{"formula": "bare TiN(100) slab", "case": "reaction TiI4 → TiI3* + I* at a full inhibitor layer of aniline (bound by aniline → C6H6N* + ½ H2; 4.5 per nm²), less one molecule per cell,, 1.78 nm² supercell, gas pressure 10 Pa", "xc": "transition-state theory on rev-vdW-DF2//r2SCAN+rVV10", "remark": "not checked against measurements; from a constrained structure, not a true saddle; the top may be a constrained point on the way into the layer; with estimated vibrations", "log10(k_rev/s⁻¹) at 400 °C": 5.2}